Calculated properties

## diffusion of the pair of substitutional Cl and a vacancy on Ru sites along the Σ3 (111)[1-10] symmetric tilt grain boundary in CsCl-type RuAl
r2SCAN meta-GGA results
remark: not checked against measurements
segregation energy from the same defect in bulk RuAl (negative if bound): -3.13 eV

## amorphous gallium-zinc oxide (1:1 Ga:Zn), Ga atom (neighbours O at 1.82, 1.82, 1.85 and 1.88 Å; nearest metal Zn at 2.88 Å; 4.63 Å from the defect) at an O vacancy holding one H (charge 0; as H on metal; the missing O was bonded to 1 Ga and 2 Zn; nearest metals Ga at 1.7 Å, Zn at 2.0 Å, Zn at 2.1 Å, Ga at 2.9 Å and Zn at 3.3 Å)
r2SCAN meta-GGA results
remark: a learned potential made the glass; it may ionize in a larger cell; this form is never the stable one in HSE06
net s spin on the atom (in its PAW sphere): 0.006 electrons
net p spin on the atom (in its PAW sphere): 0.005 electrons
net d spin on the atom (in its PAW sphere): 0.000 electrons

## amorphous In-Ga-Zn oxide (In:Ga:Zn = 1:4:1), O atom (bonded to 2 In and 2 Zn; to 2 In and 1 Zn without the defect; 2.86 Å from the defect) at an O vacancy (charge 0; the missing O was bonded to 1 Ga and 2 Zn; nearest metals Zn at 1.5 Å, Ga at 1.7 Å, Zn at 1.9 Å, Ga at 3.2 Å and In at 3.6 Å)
HSE06 on r2SCAN geometries results
remark: such values missed their lab check; a learned potential made the glass; includes a lasting rearrangement of the glass
quadrupole coupling C_Q of ¹⁷O: -3.48 MHz

## alpha-Al2O3 (R-3c), substitutional C impurity at the Al site paired with a vacancy on the O sublattice, net magnetization 1 μB (q = +2), 0 μB (q = +1)
HISS results
remark: one charge is never the lowest (negative U); a lower electronic state was found; such values missed their lab check
vertical emission energy if radiative (electron capture at charge +2): 2.52 eV
vertical photoionization energy (electron release from charge +1): 8.76 eV
vertical emission energy if radiative (hole capture at charge +1): 0.69 eV
vertical photoionization energy (hole release from charge +2): 6.93 eV

## surface reaction Hf(NH2)Br3(ads) → Hf(HBr)(NH)Br2(ads) on HfN(100) with Hf/N termination
rev-vdW-DF2 results
N-H distance in the transition state (breaking bond): 2.53 Å
Br-H distance in the transition state (forming bond): 1.45 Å
magnitude of the transition state's imaginary frequency (rigid slab): 242 cm-1
net Bader charge on the adsorbate in the transition state: -0.66 e
zero-point correction to the forward barrier: -0.19 eV

## missing oxygen atom near the interface of o-Hf0.5Zr0.5O2(100) on a-SiO2, 3.0 Å into the orthorhombic Hf0.5Zr0.5O2 from interface 1, total charge +2, reaction: H in the O vacancy + H on a nearby anion → the vacancy + H2
r2SCAN meta-GGA results
remark: one path at one site in one model; the reactants have a lower arrangement; not checked against measurements
forward barrier: 0.48 eV
reaction energy (final less initial state): 0.11 eV

## [Cd(H3SiO4)(OH)(H2O)4](aq), distorted octahedral, singlet, ligand bound by 1 O, protonated at O ×3; ligand, in any protonation state: silicate
ωB97M-V/SMD//B3LYP-D4 with no outer waters results
Wiberg bond order from Cd to the ligand's O: 0.12
Wiberg bond order from Cd to hydroxide: 0.21
lowest Wiberg bond order from Cd to water: 0.06
highest Wiberg bond order from Cd to water: 0.10

## polar o-Hf0.25Zr0.75O2 with 3.12% of the cations replaced by Si, stress-free boundary conditions, one quasirandom Zr24Hf7SiO64 simulation cell, whole-cell polarization switching that swaps polar and spacer layers
r2SCAN meta-GGA results
remark: not checked against measurements
energy of the reversed state relative to the start, with the dopants left in place: 0.7 meV per formula unit
spontaneous polarization (half the charge switched along c): 45.4 μC/cm²

## reaction ScI3* + Si* → ScI2* + SiI* on Sc/Si-terminated ScSi(010) (axes c < a < b)
rev-vdW-DF2 results
remark: this method missed its lab check; no saddle, and the path may rise further
energy of the proposed path's top above the separately adsorbed reactants: 1.71 eV

## SiMe3Cl adsorbed on fluorinated rutile GeO2(110), with 5.6 terminal F and 5.6 bridging F per nm², adsorbed without dissociation, 0.93/nm²
HSE06-D3//r2SCAN+rVV10 results
remark: not checked against measurements; depends on the slab's thickness
adsorption energy (negative if bound): -0.47 eV

## BN (F-43m), substitutional Co impurity at the B site, charge 0, spin 1, about Cs symmetry, nucleus: N with 3 B at 1.51 to 1.55 Å and 1 Co at 1.77 Å, 1.77 Å from the atom with the most spin
HSE06 hybrid DFT results
remark: the sign means little, as η is near 1
quadrupole coupling eQVzz/h of ¹⁴N: -0.64 MHz
field-gradient asymmetry η: 0.98

## amorphous gallium-zinc oxide (1:2 Ga:Zn), Zn atom (bonded to 4 O; 3.87 Å from the defect) at an O vacancy holding one H (charge -1; as H on metal; the missing O was bonded to 3 Ga; nearest metals Ga at 1.5 Å, Ga at 1.9 Å, Ga at 2.0 Å, Zn at 2.5 Å and Zn at 3.4 Å)
HSE06 on r2SCAN geometries results
remark: such values missed their lab check; a learned potential made the glass; it may ionize in a larger cell; metals trap two of the electrons, and in HSE06 such forms are almost never as stable as charge +1
quadrupole coupling C_Q of ⁶⁷Zn: -13.5 MHz

## Ti at the Σ9 (221)[1-10] symmetric tilt grain boundary in fcc Ir, on Ir sites, solute coverage 1.13 atoms/nm²
r2SCAN + Landauer transport results
remark: this method missed its lab check on pure metals' clean boundaries; may not be converged
specific resistance added to the clean boundary's: 0.070 fΩ m²
specific resistance: 0.704 fΩ m²
mean electron reflection probability: 58.0 %
Landauer conductance per area: 0.8229 ×10¹⁵ S/m²

## GaAs (F-43m) at 6.25% Tl occupancy of the Ga site (1.4×10²¹ Tl atoms per cm³), neutral dopants in a periodic supercell, undoped r2SCAN lattice parameters, without SOC
r2SCAN meta-GGA results
remark: the same calculation in HSE06 missed its lab check
calculated change in the band gap on doping (between the host-like band edges): -0.075 eV

## beta-Si3N4 (P63/m), substitutional Bi impurity at the Si site, q = -1, Bi relaxed into a vacancy–Bi_i-like complex, phonon–electron scattering omitted, n_def = 1 × 10^20 cm^-3
HSE06 (partly with r2SCAN force constants) + T-matrix and Boltzmann transport results
remark: the same calculation in r2SCAN missed its lab check on dopants that give free carriers; the defect's scattering is probably a little low; this method makes the pure crystal's conductivity far too high
mean phonon-defect scattering rate (2 THz): 32 ns⁻¹
mean phonon-defect scattering rate (3 THz): 120 ns⁻¹
mean phonon-defect scattering rate (4 THz): 200 ns⁻¹
mean phonon-defect scattering rate (6 THz): 140 ns⁻¹
mean phonon-defect scattering rate (8 THz): 200 ns⁻¹
mean phonon-defect scattering rate (12 THz): 170 ns⁻¹

## polar Pca2₁ phase of ZrO2 with 6.25 cat.% Y and 6.25 cat.% V, zero stress, single Zr28Y2V2O64 SQS, single domain, axis 1 ∥ long axis, axis 3 ∥ P (fluorite reference)
DFT (PBEsol) results
remark: not checked against measurements; functionals disagree widely
piezoelectric constant e33: -1.11 C/m²

## O adsorbed at 18.8 per nm² on Ge(100)-(2×1) with one H terminating each dimer atom, cell area 1.28 nm²
r2SCAN+rVV10 results
remark: a rebuilt layer, which a real surface needn't reach; this method missed its lab check on level shifts
shift of the vacuum level from the unmodified surface (against the potential deep in the slab): 1.69 eV

## initially bare Si(100), with buckled dimers (p(2×2)), then modified (added Br: 5.1 per nm²), recoil ejection of SiBr from the surface, kick along the outward normal to the group SiBr as a whole, which has 3 Si-Si bonds to the surface and whose Si lies 2.10 Å below the highest atom, 1.18 nm² cell at 0 K
r2SCAN+rVV10 on r2SCAN geometries results
remark: the same calculation in r2SCAN missed its lab check on differences between elements' cohesive energies
frozen-atom removal energy (to take neutral SiBr far away with every atom frozen): 6.38 eV

## LaF3(0001), ligand transfer F* + AlCl(CH3)2 → CH3* + AlFCl(CH3), which hands CH3 to a top La atom (originally bonded to 9 F; already with 1 CH3 in place of as many F), 1.33 nm² cell
RPBE//r2SCAN+rVV10 results
remark: not checked against measurements
adsorption energy before reaction (negative if bound): -0.53 eV
reaction energy (from the separated reactants to the adsorbed products, before desorption): 0.95 eV

## NbAs (I41md), freestanding 4.12 nm (001) film, 28 atomic planes, top and bottom surfaces differ, upper one terminated by Nb
PBEsol on rescaled r2SCAN geometries results
remark: not checked against measurements
excess energy over the bulk crystal (0 K): 0.115 eV/atom
excess energy per nominal surface area (0 K): 2.19 J/m²

## rhombohedral TiBaO3, N at an interstitial site
G0W0 from r2SCAN + r2SCAN relaxation energies results
remark: a lower state may be missing; the host's gap is unsure; not converged with the cell's size; not checked against measurements
transition level above valence band (+3/+2): 1.15 eV
transition level above valence band (0/-1): 2.62 eV

## Rh (Fm-3m), in tension along [221], other stresses relaxed
DFT (PBEsol) results
remark: past the first instability in r2SCAN
true tensile stress (at 8.8% tensile strain): 25.7 GPa
true tensile stress (at 10% tensile strain): 26.4 GPa
true tensile stress (at 11.2% tensile strain): 26.2 GPa
true tensile stress (at 12.5% tensile strain): 24.1 GPa

## interstitial O near the interfaces of the HfO2/SiO2 stack on Si(001), depth 0.8 Å in Si at interface 1 (top (001) Si face against SiO2), bonded to 2 Si in charge state 0 and to 2 Si in charge state -2
HSE06 hybrid DFT results
remark: one site in one model; the defect moves or rebonds away from this site; its depth differs with its charge
net spin moment (charge state -2): 0.00 μB
length of the O atom's shortest bond, to Si (charge state -2): 1.584 Å
intrinsic atomic orbital (IAO) charge of the O atom (charge state -2): -0.92 e

## excess Bi atom in non-crystalline Ni50Zr50, starting positions at the largest voids, after relaxation, mean over sites
r2SCAN meta-GGA results
remark: a learned potential made the glass
Bader charge of Bi (at rest): -0.88 e
Bader volume of Bi (at rest): 26.5 Å³
magnetic moment of Bi (at rest): 0 μB
distance from Bi to its nearest atom (at rest): 2.62 Å

## BAs (F-43m), sheared along [11-2] on the (111) plane with hydrostatic pressure held at 8 GPa, remaining stresses relaxed, stress and strain referenced to the hydrostatically compressed crystal
r2SCAN meta-GGA results
remark: not checked against measurements; another distortion may set in much earlier
ideal shear strength (first peak of the true stress): 21.8 GPa
engineering shear strain at the peak stress: 49 %

## reaction Hf(MeCp)* + H* → Hf* + MeCpH* on Si-terminated HfSi(210) (axes b < c < a), MeCpH: 1-methylcyclopentadiene
r2SCAN+rVV10//rev-vdW-DF2 results
remark: this method puts whole depositions too far uphill
reaction energy (each species adsorbed separately): 2.41 eV

## Pt(MeCp)Me3 adsorbed on amorphous HfO2 with 6.7 F per nm², coverage 0.84 per nm², intact
r2SCAN+rVV10 results
remark: not checked against measurements; one small patch, and a learned potential made the glass; the surface is metastable, as it has a lower form
adsorption energy (negative if bound): -1.18 eV

## zinc-blende InP (F-43m), In on P's site, charge +3, spin 1/2, about Cs symmetry, nucleus: In with 3 P at 2.49 to 2.56 Å and 1 In at 2.87 Å, 2.87 Å from the atom with the most spin, mean of 2 alike
PBEsol on HSE06 geometries results
remark: this charge is never the stable one; the isotropic part lacks core polarization
isotropic ¹¹⁵In hyperfine coupling a: 216 MHz
axial ¹¹⁵In hyperfine coupling b (A∥ = a + 2b): 59.8 MHz

## GaF3(01-12) at its fivefold site, top Ga atom (originally bonded to 5 F) carrying 2 C2H5 (the surface has 2 F fewer), 2.01 nm² cell
r2SCAN+rVV10 results
remark: a state may be metastable
Bader charge of the Ga atom: 1.52 e
total Bader charge of the ligands: -0.62 e
outward displacement of the Ga atom: 2.42 Å
length of the Ga atom's shortest bond to the surface: 1.96 Å
number of the Ga atom's remaining bonds to the surface: 2

## Al3Ni (Pnma), interstitial C next to a vacancy of Al, vacancy on the 4c Al site
r2SCAN meta-GGA results
relaxation volume (192-site supercell): -0.6 Å³
distance from the defect atom to the nearest Ni atom: 1.95 Å
distance from the C defect atom to the center of the vacant site: 1.66 Å
Bader charge of the C defect atom: -2.45 e

## Ta3N5 (Cmcm), Ca on Ta's site, on the 4c site with 6 N neighbours at a mean 2.08 Å
r2SCAN with HSE06 band edges results
remark: a lower state may be missing; not converged with the cell's size
zero phonon line (electron capture at charge +1): 1.35 eV
relaxation energy (electron capture at charge +1): 0.63 eV
mean phonon energy (electron capture at charge +1): 88 meV
classical barrier to nonradiative capture (electron capture at charge +1): 0.20 eV
emission width at 300 K (electron capture at charge +1): 0.57 eV

## a-LaAlO3, reaction La-O + HCl → La-Cl + H-O of one molecule with one La-O bond, a single bond of length 2.5 Å selected for low TS energy, target La bound to 6 O, departing O bound to 1 Al plus 3 La at 91°, 111° and 141° from the bond
r2SCAN+rVV10 results
remark: this method missed its lab check on reaction energies; a learned potential made the glass; other bonds change too; the search is unsure in glasses with a metal; the molecule falls apart with no barrier
free energy of reaction (each gas at 1 bar, 25 °C): -0.50 eV
free energy of reaction (each gas at 1 bar, 400 °C): 0.11 eV
free energy of reaction (each gas at 1 bar, 900 °C): 0.89 eV